First-principles data

At the r2SCAN+rVV10 with HSE06 band edges level, interstitial N in La4N2Se3 (space group C2/c) (remark: further charges may be stable) shows a unpaired electrons (charge +3) of 0.00, a unpaired electrons (charge 0) of 1, a unpaired electrons (charge -1) of 0.00 and a unpaired electrons (charge -3) of 0.00.

At the r2SCAN+rVV10 with HSE06 band edges level, the Cl_S defect in monoclinic P2S7 (space group P2_1/c, no. 14) (4e position (0.45, 0.1, 0.62), grown under conditions most conducive to this defect) shows a formation energy with Fermi level in mid gap of 1.11 eV.